DFT results

transition-state theory on r2SCAN+rVV10 with PBEsol's prefactor run on single Rh adatom at an A-type step on Rh(111) with 50% Cu in the edge row, at every other site (remark: this method missed its lab check on barriers; the slab's magnetism may be an artefact; the added element's arrangement is assumed) finished: rate per path of hopping along the step's foot (25 °C) = 0.29 s⁻¹, rate per path of hopping along the step's foot (100 °C) = 130 s⁻¹, rate per path of hopping along the step's foot (250 °C) = 140000 s⁻¹, rate per path of hopping along the step's foot (400 °C) = 6.9e+06 s⁻¹